formula & space group & case & method & remark & result \\
\hline
dissociation of adsorbed N2H4 into adsorbed NH2NH and H on CO-precovered Ru(0001) (9.8 CO per nm²) & - & 1.02 nm² cell & r2SCAN+rVV10//rev-vdW-DF2 & the same calculation in rev-vdW-DF2 missed its lab check on clean surfaces' barriers & reaction barrier measured from the adsorbed reactant 1.21 eV; activation barrier for the back reaction starting from separately adsorbed products 1.68 eV; TS energy shift, covered minus clean surface, gas-referenced -0.30 eV \\
A-La2O3 & - & Ge_{La}, net spin 1 μB at charge 0 and 0 μB at charge -1, in a metastable form at charge 0 & r2SCAN + one-dimensional multiphonon theory with HSE06 coupling & one charge is never the lowest (negative U); the host also self-traps holes; from an extrapolated curve; other routes probably dominate; such values missed their lab check badly, and real capture can be far faster & direct MPE hole capture cross section at 300 K (initial charge -1) 8.3e-15 cm² \\
Si2N2O & Cmc21 & Co on Si's site, charge 0, spin 5/2, about C1 symmetry, nucleus: Si with 1 O at 1.62 Å and 3 N at 1.71 to 1.73 Å, 3.06 Å from the atom with the most spin & DD-PBE0 on HSE06 geometries & - & atomic spin population (Voronoi partitioning) 0.015 electrons \\
single Pb atom on Se-deficient freestanding monolayer 1H-WSe2, two neighbouring Se atoms removed from the top surface & - & - & r2SCAN+rVV10 & this method missed its lab check & depth of the deepest binding site below the free-atom energy (positive if bound) 3.07 eV; penetration transition-state energy vs. free atom 2.88 eV; most favourable site energy per Pb atom relative to bulk Pb 0.03 eV; energy of the penetration transition state referenced to bulk Pb 5.98 eV; energy relative to an adatom on the pristine sheet at its deepest site -2.15 eV; saddle-point energy for permeation through the sheet, relative to an adatom on the pristine sheet 3.80 eV \\
otherwise H-saturated Ge(001)(2×1) & - & reaction Si2H6(g) → SiH3* + SiH3* (dissociative adsorption; SiH3 goes to the Ge atom and SiH3 to the Ga atom) at the two atoms of one dimer (bare Ge and bare Ga), 2.56 nm² cell & rev-vdW-DF2//r2SCAN+rVV10 & r2SCAN+rVV10 missed its lab check on barriers & activation barrier relative to the adsorbed state 0.63 eV; E_TS relative to separated reactants 0.27 eV; reverse barrier 1.44 eV; overall energy barrier (largest rise from any state to a later one) 0.63 eV \\
aqueous reaction C2H10O3Si3 (SMILES C[Si]1(C)O[SiH2]O[SiH2]O1) + H3PO4 → Si(CH3)2(OP(O)(OH)2)(OSiH2OSiH2OH) & - & undissociated molecules at 1 mol/L in pure water, no explicit solvent & PBE0-D3(BJ)/SMD//B3LYP-D4 & checked against only a few measurements & ΔG_rxn at 25 °C -1.9 kJ/mol \\
a-In–Ga–Zn–O with cation ratio In:Ga:Zn = 1:1:2 & - & In atom (bonded to 6 O; 3.63 Å from the defect) at an O vacancy holding one H (charge +1; as H on metal; the missing O was bonded to 1 Ga and 2 Zn; nearest metals Ga at 1.9 Å, Zn at 1.9 Å, Zn at 2.5 Å, Ga at 3.3 Å and Zn at 3.4 Å) & HSE06 on r2SCAN geometries & such values missed their lab check, which had only other elements; a learned potential made the glass & indium-115 quadrupolar coupling C_Q -131 MHz \\
otherwise clean GaN(11-20) surface & - & reaction N2H4(g) + H* → N2H3* + H2(g) (exchange with a surface group; the molecule's H atom bonds to the surface group's H atom, and the rest of the molecule stays on the surface) at a surface Ga atom, 1.14 nm² cell & HSE06-D3(BJ)//r2SCAN+rVV10 & not checked against measurements & reactant E_ad (negative for exothermic adsorption) -2.02 eV; reaction energy from separated reactants to separated products -0.59 eV; E(adsorbed products before desorption) − E(separated reactants) -0.79 eV; E_des of the gas-phase product 0.20 eV \\
RuSi & Pm-3m & In_{Ru} & optB86b-vdW on r2SCAN geometries & not checked against measurements; may not be converged with the cell's size & solution energy of In relative to bulk In and bulk Ru 5.16 eV \\
NH2/H-terminated AlN(10-10) (one NH2 per surface Al, one H per surface N) & - & etch step *Al + *NH2 + HCl(g) → *Al-Cl + NH3(g) (HCl turning NH2 into NH3; once the site has reacted with 1 HCl), 0.93 nm² cell & HSE06-D3(BJ)//r2SCAN+rVV10 & not checked against measurements; other bonds change too & reaction energy from separated reactants to separated products at the most favorable site found -0.10 eV \\
a-In–Ga–Zn–O with cation ratio In:Ga:Zn = 2:3:1 & - & O atom (bonded to 1 In and 2 Ga at 1.85 to 2.15 Å), defect-free, quenched sample 5 & HSE06 on r2SCAN geometries & such values missed their lab check; a learned potential made the glass & ¹⁷O quadrupole coupling C_Q (eQV_zz/h) 5.82 MHz \\
clean Al(111) & - & intact adsorbed Ti(NMe2)4, coverage 0.91 per nm² & r2SCAN on r2SCAN+rVV10 geometries & partly dissociated, with a bond stretched by over 18% & work function Φ of the adsorbate/substrate system 2.82 eV \\
α-cristobalite SiO2(101) surface with 4.9 single silanol groups per nm² & - & band of the symmetric C-H stretch of CH3 bonded to C (4 modes per cell) at the reacting site after the step O-SiMe3* + [AlMe2(OiPr)]2 → O-Al2Me3(OiPr)2* + SiMe4 (earlier: SiMe3(NMe2) binds at O-H and loses NMe2 as HNMe2), 1.6 nm² cell & rev-vdW-DF2 & the product may have lower forms & ⟨d⟩ of the stretching bonds 1.102 angstrom \\
gas-phase abstraction Pt(CH3)2(cod) + NH2 → Pt(CH2)(CH3)(cod) + NH3 & - & cod: 1,5-cyclooctadiene & transition-state theory with Eckart tunneling on ωB97M-V//ωB97X-D3(BJ) & not checked against measurements & log10 of the reaction efficiency k/k_coll at 100 °C in the high-pressure limit -6.4; log10 of the reaction efficiency k/k_coll at 200 °C in the high-pressure limit -6.1; log10 of the reaction efficiency k/k_coll at 300 °C in the high-pressure limit -5.8; log10 of the reaction efficiency k/k_coll at 400 °C in the high-pressure limit -5.5 \\
Hf0.5Zr0.5O2 + 12.5 at.% Sc (cation basis), orthorhombic Pbca, antipolar, with 3.12% of O sites empty to balance the dopant charge & - & clamped to the polar phase's (111) plane at 0% biaxial strain, in its own lowest orientation, one quasi-random Hf14Zr14Sc4O62 cell & PBEsol & not checked against measurements & relative energy (polar Pca2_1 film = 0) -5.5 meV per formula unit \\
baddeleyite-type HfO2 & - & Sr_{Hf}–N_{O}, in its lowest form at each charge & r2SCAN & not checked against measurements & relaxation volume for q = +2, E_F at the VBM 12.3 Å3; Ω_rel for q = +2 with E_F at the conduction-band minimum 14.0 Å3 \\
amorphous In-Ga oxide (In:Ga = 1:2) & - & H atom (neighbours Ga at 1.68 Å (which has 3 O), Ga at 1.97 Å (4 O); nearest O at 2.64 and 2.72 Å) at an O vacancy holding two H (charge +2; as one H on metal and a hydroxyl; the missing O was bonded to 3 Ga; nearest metals Ga at 2.0 Å, Ga at 2.1 Å, Ga at 2.3 Å, Ga at 2.8 Å and Ga at 3.1 Å) & HSE06 on r2SCAN geometries & such values missed their lab check, which had only other elements; a learned potential made the glass & ²H quadrupole coupling constant C_Q 0.063 MHz; quadrupolar asymmetry parameter η_Q 0.18 \\
Si-N cleavage reaction in silicon nitride wet etching by aqueous H2F3⁻ (model cluster Si(NHSiH3)F2-NHSiH3) & - & 3 further explicit waters, etchant at 1 mol/L, associative path & r2SCAN-D4/SMD//B3LYP-D4 & this method missed its lab check & free energy of the pre-reaction complex with respect to the isolated reactants at 25 °C 20.6 kJ/mol; activation free energy ΔG‡ from the isolated reactants to TS1 at 25 °C (H transfer with formation of the Si-F bond) 30.0 kJ/mol; relative free energy ΔG of the adduct IM1 at 25 °C (separated reactants taken as zero) -3.6 kJ/mol; free energy of the second transition state (2 hydrogen transfers) with respect to the isolated reactants at 25 °C -6.2 kJ/mol; free energy of intermediate 2 (an adduct) with respect to the isolated reactants at 25 °C -15.3 kJ/mol; relative Gibbs energy of TS3 at 25 °C (Si-F bond formation and H transfer, separated reactants = 0) 1.5 kJ/mol \\
surface reaction CH3N(ads) → CH2N(ads) + H(ads) on ScSi(010) with mixed Sc/Si termination (c < a < b) & - & - & harmonic transition-state theory on rev-vdW-DF2 & this method missed its lab check on barriers & log10 of the rate constant of the forward reaction in s⁻¹ at 200 °C 7.3; log10 of the rate constant of the forward reaction in s⁻¹ at 300 °C 8.3; log10 of the rate constant of the forward reaction in s⁻¹ at 400 °C 9.0; log10 of the reverse reaction rate per site in s⁻¹ at unit coverages and 300 °C 6.6 \\
amorphous SiOCN with 11% H (modelled as Si40O40N18C10H14) & - & reaction Si-C + H2S → Si-SH + H-C of one molecule with one Si-C bond, at one 1.88 Å bond picked as typical, with the attacked Si bonded to 2 O, 1 N and 1 C, and the leaving C to 4 Si at angles of 105°, 111° and 122° to the bond, in the product & r2SCAN+rVV10 & the glass is a bond-switching model & leaving-group distance d(Si–C_lg) at the attacked Si 2.85 angstrom; interatomic distance from the attacked Si center to the S of the reacting molecule 2.13 angstrom; distance between the S of the molecule and the transferred H 2.78 angstrom; distance of the transferred hydrogen atom from the leaving carbon atom 1.09 angstrom \\
argutite (GeO2) & - & N_{O}, charge -1, C2v symmetry, local vibrational mode: the only one & HSE06 at r2SCAN's lattice & its lab check passed, but had no case like this & harmonic frequency 1004 1/cm \\
N_O defect in a-In-Ga-Zn-O with a cation ratio of In:Ga:Zn = 4:1:1 & - & mean over sites & HSE06 (relaxed in HSE06) & a learned potential made the glass; not checked against measurements, and a related check on crystals missed; the RPA puts such levels lower in energy & transition level (+/-) below E_c 0.52 eV \\
Zn_Hf near the a-HfO2/a-InGaZnO4 interface & - & 2.6 Å into the amorphous HfO2 from interface 2, at a site bonded to 6 O & HSE06 & one site in one model; includes a wider rearrangement of the stack; this method missed its lab check & Hubbard U of the defect level, U_eff, with q = -1 as the middle charge state -0.55 eV \\
β-Ga2O3 & - & V_{O}–Li_{Ga}, charge 0, on the O site with 3 Ga at 1.84 to 1.94 Å and the Ga site with 4 O at 1.84 to 1.87 Å, atom: Ga with 5 O at 1.89 to 2.03 Å, 2.2 Å from the defect & r2SCAN ΔSCF & such values missed their lab check, which had only other elements & Ga 2p binding energy shift with respect to the corresponding site in the pristine bulk 0.65 eV; ΔE_B(Ga 2p) relative to the perfect-crystal Ga site average 0.60 eV; initial-state contribution to the Ga 2p core-level shift relative to the same site in the perfect crystal 0.72 eV; final-state relaxation contribution to the Ga 2p BE shift from the perfect-lattice value at the same site -0.07 eV \\
a-In–Ga–Zn–O with cation ratio In:Ga:Zn = 10:1:1 & - & O atom (neighbours In at 2.05 Å (which has 5 O), In at 2.09 Å (5 O), In at 2.18 Å (5 O); 2.56 Å from the defect) at an O vacancy holding one H (charge +1; as H on metal; the missing O was bonded to 3 In and 1 Ga; nearest metals Ga at 1.8 Å, In at 2.2 Å, In at 2.5 Å, In at 2.8 Å and In at 3.6 Å) & LAK ΔSCF on r2SCAN geometries & not checked against measurements; a learned potential made the glass; the structure isn't a minimum in HSE06; without the cell's charged background, about 0.2 eV higher per unit of positive charge & O 1s core-level binding energy shift relative to the O average in the defect-free film 0.07 eV \\
cubic Y2O3 & - & Cu_{Y}, on the Y site with 6 O neighbours at a mean 2.28 Å, net spin 1 μB at charge -1 and 0 μB at charge -2 & HSE06 & it has rearranged away from the named sites; such barriers missed their lab check, and real ones can be far lower & classical electron capture barrier at charge -1 from the configuration coordinate diagram 0.09 eV; non-radiative electron-capture barrier by Marcus theory, starting from charge state -1 0.05 eV \\
ordered Hf0.5Zr0.5O2 & Pc & W_{Hf}–Si_{Hf}, polar orthorhombic phase, Hf and Zr in alternate (001) planes, charge +1, spin 1/2, about C1 symmetry, nucleus: Hf with 7 O at 2.02 to 2.29 Å, 3.75 Å from the atom with the most spin & HSE06 & hardly checked against measurements for such a metal; the isotropic part lacks core polarization & hafnium-177 hyperfine interaction tensor eigenvalue closest to zero 3.90 MHz; intermediate-magnitude principal value of the ¹⁷⁷Hf hyperfine tensor 4.06 MHz; largest-magnitude principal value of the ¹⁷⁷Hf hyperfine tensor 5.27 MHz \\
zinc blende AlN with Be on 4.17% of the cation sites and Ge on 4.17% of the cation sites & - & stress-free, one quasi-random Al44Be2Ge2N48 cell & PBEsol & not checked against measurements & a-axis lattice parameter 4.365 angstrom \\
hydroxylated α-Al2O3(1-102), with 4.1 terminal OH and 4.1 bridging OH per nm², after adsorbing 4.9 HF per nm² & - & 1.22 nm² cell & r2SCAN+rVV10 & the starting surface has a lower form & average Bader charge, before surface modification, on surface Al atoms that receive 1 added F 2.59 e; final-state mean Bader charge of surface aluminum bonded to 1 added F 2.61 e; d_bb(Al–O), mean over intact back bonds, before modification, surface Al bonded to 1 added F 1.898 angstrom; post-modification average Al–O back-bond distance (unbroken bonds) at surface Al sites with 1 added F 1.933 angstrom \\
Ni on a Si site at the Si-terminated NiSi2(111)/O-terminated α-quartz SiO2(0001) coincidence interface & - & one antisite atom per 0.88 nm², matched at 7:4 surface cells, rotated by 19.1°, SiO2 strained by 2.4% and 2.4% & PBEsol & not checked against measurements; an idealized interface, with no sites tried inside the SiO2; the partner has distorted & lowest segregation energy, referenced to a substitutional site in bulk NiSi2 (negative values favour segregation) 0.62 eV \\
B(OH)2-OSi(OH)3 + F⁻ reaction in water (B-O cleavage, borosilicate glass cluster model) & - & 4 further explicit waters, etchant at 1 mol/L, associative path & r2SCAN-D4/SMD//B3LYP-D4 & this method missed its lab check & effective activation Gibbs energy at 25 °C (maximum rise above the lowest preceding minimum, reactants included) 58.7 kJ/mol; per-bond log10 TST rate (rate in s⁻¹) for 1 M etchant at T = 25 °C 2.5 \\
C & Fd-3m & Sn_{C}–N_{C}, in its lowest form at each charge & r2SCAN & - & lowest principal value of the force dipole tensor at defect charge q = 0 (positive when it dilates the crystal) 38.3 eV; median of the three elastic dipole tensor eigenvalues for the defect with charge 0 (positive when the crystal tends to expand) 47.0 eV; highest principal component of the elastic dipole tensor, P_max (charge state 0, positive for expansion of the host) 69.1 eV \\